When polar orthorhombic (Pca21) ZrO2 with Mg on 3.12% of the cation sites and compensating vacancies on 1.56% of the O sites ((111) film at +3% biaxial strain, one quasi-random Zr31MgO63 cell, uniform polarization reversal with oxygen crossing the cation planes, through Pbcm) is calculated with r2SCAN+rVV10 (remark: this method missed its lab check; the polar phase is strongly distorted; real films switch at far lower fields), the intrinsic coercive field from max. dE/dP along the path, forward switching is 15.1 MV/cm and the intrinsic switching field from the maximum slope of the energy path, backward is 14.9 MV/cm.
When an unsupported nanowire of diameter 1.73 nm with its axis along [111], made of Nb in #229 (periodic cell of 37 atoms, current parallel to the wire, at 300 K) is calculated with RPBE on rescaled r2SCAN geometries (remark: not checked against measurements; functionals differ widely on its moments; its moments gain little, and may vanish with more k-points; the k-mesh may miscount a channel), the ballistic-limit conductance (chemical potential shift Δμ = -0.2 eV) is 27.8 G₀, the ballistic-limit conductance (chemical potential shift Δμ = -0.1 eV) is 26.6 G₀, the ballistic-limit conductance (chemical potential shift Δμ = +0.1 eV) is 27.1 G₀ and the ballistic-limit conductance (chemical potential shift Δμ = +0.2 eV) is 24.5 G₀.
We ran rev-vdW-DF2 on the decomposition of the ZnF adsorbate to Zn and F adatoms on rhodium (111) (remark: this method missed its lab check) and found that its activation energy (Ea) relative to the adsorbed reactant state is 0.68 eV.
When the reaction O-H* + (O)2Hf(NMe2)2* → (O)3Hf(NMe2)* + HNMe2 (later ligand exchange; following O-H* + Hf(NMe2)4 → O-Hf(NMe2)3* + HNMe2 and then O-H* + O-Hf(NMe2)3* → (O)2Hf(NMe2)2* + HNMe2; the grafted Hf is bonded to three O of the surface) on hydroxylated HfO₂ (monoclinic) (001), 7.6 bridging OH/nm^2 (1.06 nm² surface cell) is calculated with RPBE//r2SCAN+rVV10 (remark: not checked against measurements; may be largely strain), the net reaction energy to the desorbed, separated products is -0.89 eV, the ΔE_rxn (adsorbed products, before desorption) is -1.10 eV and the desorption energy of the volatile product is 0.21 eV.